formula	space group	case	theory	remark	result
surface decomposition of SiCl₂F* to SiCl₂* + F* on the Si termination of CoSi₂(111)	-	-	optB88-vdW//rev-vdW-DF2	not checked against measurements	reaction energy at infinite separation of the adsorbed species 0.36 eV
β-trisilicon tetranitride	P6₃/m	Oᵢ, neutral, 1e20 defects/cm³, averaged over directions	PBEsol (partly with r2SCAN force constants) + T-matrix and Boltzmann transport	the same calculation in r2SCAN missed its lab check; this method makes the pure crystal's conductivity far too high	lattice contribution to thermal conductivity at 300 K including boundary scattering with Lb = 20 nm 19.1 W m-1 K-1; lattice contribution to thermal conductivity at 300 K including boundary scattering with Lb = 100 nm 40.2 W m-1 K-1; lattice contribution to thermal conductivity at 300 K including boundary scattering with Lb = 1000 nm 74.9 W m-1 K-1
magnesium monoxide (MgO)	Fm3̄m	recoil event initiated on the oxygen sublattice, bonded to 6 Mg, 184-atom cell at 0 K, kicked along [0.59 -0.85 -1], 46° from pointing at a bonded neighbour, on a line that passes 0.8 Å from the Mg atom 3.5 Å ahead	r2SCAN molecular dynamics	-	maximum displacement of the primary knock-on atom after a recoil of 32.6 eV 2.86 Å; maximum displacement of the primary knock-on atom after a recoil of 35.7 eV 3.11 Å
amorphous SiC:H dielectric whose H atomic fraction is 42% (represented by Si₄₀C₄₄H₆₀)	-	reaction Si-H + NH3 → Si-NH2 + H2 of one molecule with one Si-H bond, at one 1.49 Å bond picked as typical, with the attacked Si bonded to 2 H and 2 C, and the leaving H to 1 Si	r2SCAN on r2SCAN+rVV10 geometries	the same calculation in r2SCAN+rVV10 missed its lab check on reaction energies; the glass is a bond-switching model	final-state energy relative to the free reactant molecule and pristine glass (by-product in the gas phase, negative if exoergic) 0.12 eV
non-crystalline In-Ga oxide of metal composition In:Ga = 2:1	-	O atom (bonded to 3 Ga; 3.21 Å from the defect) at interstitial H (charge -1; as a hydroxyl; nearest metals Ga at 2.4 Å, In at 2.6 Å, In at 2.6 Å, Ga at 2.8 Å and In at 2.9 Å)	HSE06 on r2SCAN geometries	such values missed their lab check; a learned potential made the glass; metals trap two of the electrons, and in HSE06 such forms are almost never as stable as charge +1	electric quadrupole coupling constant C_Q of the O-17 nucleus 6.29 MHz
F segregated at the Σ9 (221)[11̄0] symmetric tilt grain boundary in fcc Cu	-	one solute atom per 0.77 nm²	RPBE	only its sign in r2SCAN was checked against measurements	free-surface minus interface segregation energy per solute atom (Rice-Wang, negative = embrittling), with the most stable site on either fracture surface -1.95 eV
InGaZnO₄ in the amorphous state	-	In atom (bonded to 5 O; 2.52 Å from the defect) at an O vacancy holding one H (charge +1; as H on metal; the missing O was bonded to 3 In and 1 Zn; nearest metals Zn at 2.1 Å, In at 2.1 Å, In at 2.6 Å, In at 2.8 Å and Ga at 3.0 Å)	LAK on r2SCAN geometries	such values missed their lab check, which had only other elements; a learned potential made the glass; the structure isn't a minimum in HSE06	quadrupole coupling constant C_Q of ¹¹⁵In -312 MHz
aqueous cleavage of the Ga-O bond of Ga(OH)2(H2O)-OSn(OH)3 (a cluster model of an oxide of In, Ga, Zn or Sn, such as IGZO or ITO) by acid hydrolysis with H3O⁺	-	3 further explicit waters, etchant at 1 mol/L, hydrolysis	ωB97M-V/SMD//B3LYP-D4	this method missed its lab check; the metal has fewer neighbors than in many solids, so may react far more easily than its film; the metal may hold too few waters; ωB97M-V's barriers on metals are below measured ones; forms with a further bridge, which can be much lower, were left out	largest free energy barrier at 25 °C measured from the reactants or any preceding minimum 53.8 kJ/mol; log10 of the reaction rate per bond in 1/s from the Eyring equation at 25 °C with 1 M etchant 3.4
zinc-blende GaAs	F-43m	-	r2SCAN + Boltzmann transport (3- and 4-phonon and isotope scattering)	only informally compared with measurements	lattice contribution to thermal conductivity at 300 K including boundary scattering with Lb = 20 nm 7.18 W m-1 K-1; lattice contribution to thermal conductivity at 300 K including boundary scattering with Lb = 100 nm 16.6 W m-1 K-1; lattice contribution to thermal conductivity at 300 K including boundary scattering with Lb = 1000 nm 31.3 W m-1 K-1
gaseous ReO(OMe)⁺	-	quartet, cation of: methoxooxorhenium	ωB97X-D3(BJ)	-	zero-point vibrational energy 1.230 eV; lowest harmonic wavenumber ν̃_min 55 cm^-1; highest harmonic vibrational frequency 3202 cm^-1
dissociation of Zr(NH₂)₂⁺ into Zr(NH₂) and NH₂⁺ in the gas phase	-	-	ωB97M-V//ωB97X-D3(BJ)	not checked against measurements; a ground state's spin is unsure	energy of dissociation at 0 K 9.37 eV
the gas-phase dissociation BMe3(OH2) → BMe3 + H2O	-	-	r2SCAN-D4//ωB97X-D3(BJ)	not checked against measurements	bond dissociation energy D_0 0.06 eV
V_O near an interface of HfO₂/SiO₂/Si(110)	-	2.2 Å into the amorphous SiO2 from interface 2, the first interface of SiO2 with HfO2, at a site bonded to 1 Hf + 1 Si	TASK	one site in one model; the same calculation in HSE06 missed its lab check	defect effective U parameter centered on charge state +1 0.51 eV
a-SiO₂ with a surface OH coverage of 4.1 per nm²	-	reaction Mo(MeCp)(CO)2(NO) → Mo(MeCp)(CO)(NO)* + CO (Mo(MeCp)(CO)2(NO) = dicarbonyl(methylcyclopentadienyl)(nitrosyl)molybdenum), 1.45 nm² cell, gas at 10 Pa	transition-state theory on HSE06-D3(BJ)//r2SCAN+rVV10	r2SCAN+rVV10 missed its lab check on sticking probabilities; a lower path may exist; one patch of a glass that a learned potential made; the slab has a lower form; with estimated vibrations	log10 of net reaction events per site per second at 150 °C, disregarding competing reactions -11.9; log10 of net reaction events per site per second at 250 °C, disregarding competing reactions -9.9; log10 of net reaction events per site per second at 350 °C, disregarding competing reactions -8.6; log10 of net reaction events per site per second at 450 °C, disregarding competing reactions -7.7
Al₂O₃/GaN(0001) interface	-	O atom (bonded to 3 Al at 1.76 to 1.87 Å; 1.9 Å from the defect's centre; 3.9 Å into the amorphous Al2O3 from the interface at the Ga face (0001) of GaN) at an O vacancy (charge 0; 2.7 Å into the amorphous Al2O3 from the interface at the Ga face (0001) of GaN) in a stack	PBEsol ΔSCF on HSE06 geometries	atoms' shifts narrowly missed their lab check; one small model of the interface; the glass has partly ordered	ΔEB(O 1s) referenced to the average line position inside the a-Al₂O₃ layer without the defect 0.04 eV; O 1s core-level shift in the initial-state approximation, relative to the average for atoms inside the amorphous Al₂O₃ in the absence of the defect 0.38 eV; screening contribution to the O 1s binding-energy shift with respect to the average inside the a-Al₂O₃ without the defect -0.34 eV
m-hafnium(IV) oxide	-	diffusion of the Zr_Hf-V_Hf complex, path: the lowest for long-range travel along one line, charge -4	DFT-PBEsol	not checked against measurements	migration barrier 3.00 eV
Zr on W's site in free-standing monolayer 2H-WTe2	-	-	r2SCAN+rVV10	such values missed their lab check	(1+/0) CTL above the VBM -0.17 eV; (1+/0) CTL below the CBM 1.35 eV; (+1/0) charge transition level relative to the vacuum level -5.05 eV; (0/1-) CTL above the VBM 0.42 eV; (0/1-) CTL below the CBM 0.76 eV; (0/-1) charge transition level relative to the vacuum level -4.46 eV
C₂H₆ adsorbed on the hydroxylated α-Al₂O₃ (0001) surface (15.3 bridging OH nm⁻²)	-	coverage 0.73 per nm², intact	rev-vdW-DF2//r2SCAN+rVV10	not checked against measurements	adsorbate binding energy Eb (more negative = stronger binding) -0.24 eV
short-circuited metal-ferroelectric-metal capacitor of P4mm PbTiO₃(001) with VO₂-terminated SrVO₃(001) as the metal	-	17 cation planes thick, ending in PbO, cubic perovskite SrVO3 strained to fit the film, abrupt single-domain model	LDA on r2SCAN+rVV10 geometries	the same calculation in HSE06 missed its lab check; carriers spilled into the film in r2SCAN+rVV10, so barriers and fields reflect a pinned band edge, not the interface	n-type SBH (polarization away from the interface) 0.53 eV; electron barrier height for polarization directed toward the interface -0.40 eV; Φp (P pointing away from the interface) 1.06 eV; p-type SBH (polarization into the interface) 1.99 eV
Be interstitial in a-Al₂O₃	-	mean over cells' lowest sites	DD-PBE0 on r2SCAN geometries	not checked against measurements; a learned potential made the glass; a charge between them is left out, as it didn't stay on the guest	(2+/0) CTL above the VBM 5.60 eV
ethanoic acid adsorbed on the clean (101̄0) face of GaN	-	coverage 1.01 per nm², intact	ωB97M-V//r2SCAN+rVV10	not checked against measurements; at best metastable, as a reacted form is lower in r2SCAN+rVV10	adsorbate binding energy Eb (more negative = stronger binding) -1.72 eV
5L-WS₂ in the AbA/CaC/AcA/CbC/BcB stacking configuration	-	sites lettered from the bottom, anions in capitals	DFT (LDA)	not checked against measurements	ΔV (electrostatic potential averaged over atomic sites, layer 2 − layer 1, counted from the bottom) 90.1 mV; ΔV (electrostatic potential averaged over atomic sites, layer 3 − layer 2, counted from the bottom) 0.0 mV; ΔV (electrostatic potential averaged over atomic sites, layer 4 − layer 3, counted from the bottom) -78.1 mV; ΔV (electrostatic potential averaged over atomic sites, layer 5 − layer 4, counted from the bottom) -12.9 mV
antipolar orthorhombic (Pbca) Hf0.5Zr0.5O2 with Ge on 6.25% of the cation sites	-	clamped to the polar phase's (001) plane at +1% biaxial strain, in its own lowest orientation, one quasi-random Hf15Zr15Ge2O64 cell	DFT-PBEsol	not checked against measurements	energy above the polar Pca2_1 film 20.4 meV per formula unit
clean TiN(100) surface	-	reaction MoOCl4 → MoOCl3* + Cl* at a full inhibitor layer of aniline (bound by aniline → C6H6N* + ½ H2; 4.5 per nm²), less one molecule per cell,, 1.78 nm² cell, gas at 10 Pa	transition-state theory on r2SCAN+rVV10	not checked against measurements; the product can fall back, so it assumes a further step that takes 1 s; with estimated vibrations	log10 of net reaction events per site per second at 250 °C, disregarding competing reactions -4.7; log10 of net reaction events per site per second at 400 °C, disregarding competing reactions -3.5; log10 of net reaction events per site per second at 550 °C, disregarding competing reactions -2.8
4H-carborundum	-	Ga_Si, 4H polytype, charge 0, spin 1/2, on the hexagonal site of Si, about C1 symmetry, nucleus: C with 4 Si at 1.89 to 1.91 Å, 2.98 Å from the atom with the most spin	r2SCAN on HSE06 geometries	-	site spin magnetisation (Voronoi-cell integration) 0.065 electrons
Hf₀.₅Zr₀.₅O₂ with the monoclinic P21/c structure, Be acceptors on 6.25% of the cation sublattice, O-site vacancies (3.12%) providing charge compensation	-	stress-free, one quasi-random Hf15Zr15Be2O62 cell	DFT-HSE06	-	⟨ε^S⟩, static relative permittivity 16.8; lowest principal static dielectric constant at constant strain 14.7; median principal value of the static relative permittivity tensor, constant strain 17.2; ε_max^S (static, largest principal value) 18.5
Sc₅Pt₉Si₇	P6̄	r2SCAN structure	LAK + Boltzmann transport with a constant mean free path	the same calculation in r2SCAN missed its lab check; so anisotropic that a polycrystal's value can lie far from the mean	effective carrier density derived from the magnitude of the averaged Hall coefficient at 295 K 0.559 ×10²² cm⁻³; Hall mobility μH at 295 K per nanometer of mean free path 1.61 cm2/V·s
SiCl3I adsorbed on Si-terminated HfSi(210) (axes b < c < a)	-	-	detailed balance with unit sticking on r2SCAN+rVV10//rev-vdW-DF2	the same calculation in rev-vdW-DF2 missed its lab check on binding energies; an adsorbate has partly split	log10 of the desorption rate constant in s⁻¹ at 200 °C -4.8; log10 of the desorption rate constant in s⁻¹ at 300 °C -1.1; log10 of the desorption rate constant in s⁻¹ at 400 °C 1.4
an O vacancy near the interface of amorphous Al2O3 on amorphous InGa3Zn2O8	-	6.5 Å into the amorphous InGa3Zn2O8 from interface 2, at a site bonded to 1 Ga + 2 In + 1 Zn	HISS	one site in one model; the glass itself may hold the carrier; a nearby site is lower; a lower state of another sort isn't counted; not converged with the cell's size; a lower structure may be missing; the same calculation in HSE06 missed its lab check	ε(+2/0) − E_VBM, a-InGa₃Zn₂O₈ 3.40 eV
amorphous In-Ga-Zn oxide (In:Ga:Zn = 5:1:6)	-	O atom (bonded to 2 In and 1 Zn; 2.85 Å from the defect) at an O vacancy holding one H (charge -1; as H on metal; the missing O was bonded to 1 In, 1 Ga and 1 Zn; nearest metals Ga at 1.6 Å, In at 2.2 Å, Zn at 2.9 Å, In at 3.3 Å and In at 3.5 Å)	LAK on r2SCAN geometries	such values missed their lab check; a learned potential made the glass; it may ionize in a larger cell; metals trap two of the electrons, and in HSE06 such forms are almost never as stable as charge +1	electric quadrupole coupling constant C_Q of the O-17 nucleus 3.57 MHz
gaseous PhCHO⁺	-	doublet, cation of: benzaldehyde	ωB97X-D3(BJ)	-	zero-point vibrational energy 2.941 eV
one In atom on free-standing monolayer 1H-MoS₂ with one S vacancy in the top face, under 4% biaxial tensile strain	-	-	RPBE on r2SCAN+rVV10 geometries	not checked against measurements; assumes that the spin changes freely	energy barrier for penetration through the sheet from above, measured from the landing site 4.55 eV; through-layer migration barrier for an atom landing on the lower face, relative to its landing site 4.50 eV